Simulation summary

At the SCAN level, alpha-NaFeO2-type SrHfN2 in R-3m (-1% biaxial strain in the (0001) plane) shows a volume per atom of 14 A^3/atom. According to optB88-vdW, LuBrI₂ in P2₁/m (remark: doubtful: it includes the strain energy of another functional's geometry) has a formation energy from the elements of -1.8 eV atom⁻¹. At the MS2 level, Hf₂SiB₆ in P6/mmm shows a volume per atom of 10 A^3/atom. According to vdW-DF2, TaKN₂ in I-42d has a lowest ω_opt(Γ) (< 0 if imaginary) of 82.91 cm-1. At the PBEsol level, Si₃Ge₇ in R3m shows a lowest ω_opt(Γ) (< 0 if imaginary) of 47.69 cm-1. According to r2SCAN, SnTiZn₂O₆ in R3 (constrained to the Zn₂TiGeO₆ lattice) has a lowest ω_opt(Γ) (< 0 if imaginary) of 131.7 cm-1. According to r2SCAN, ZnCaSrTeO₆ in Cm has a volume per atom of 12 A^3/atom. At the r2SCAN level, GaIn₃P₃Sb in R3m (+1.5% [1-100] uniaxial strain) shows a mean lateral strain ε_lat of -0.378 %. At the r2SCAN level, Sn₂Zn₂As₃Sb in C2 (biaxially strained by -2.4% in the (001) plane) (remark: without LO-TO splitting) shows a highest optical phonon frequency at Γ of 239 cm-1. At the HSE06 level, AuTi₄SiN₂ in P-6m2 shows a c33 of 360.5 GPa, a c44 of 108.9 GPa, a Voigt-Reuss-Hill Poisson ratio ν_VRH of 0.289, a longitudinal acoustic velocity (polycrystalline average) of 6.743 km/s, a vt (polycrystal) of 3.675 km/s and a θD^el of 523.9 K. According to rVV10, W₂S in P4/nmm has a lowest ω_opt(Γ) (< 0 if imaginary) of 65.48 cm-1. According to r2SCAN, SnSrS₃ in C2/m has an effective mass of electrons of 0.71 mₑ.